Calculated properties

Within revPBE, the (11-20) surface of NiTeSe (space group P3m1) (7.4 Å film) is found to have a surface energy σ of 0.58 J m⁻².